crystal  space group  system  method  volume per atom [Å^3/atom]
PbSrHfNbO₆  F4̄3m, no. 216  under biaxial strain of -0.5% in the (001) plane  MACE-MPA-0 (machine-learned potential)  14
ScAg2Mg  Fm-3m  -2.4% biaxial strain in the (110) plane  GGA-PBEsol  18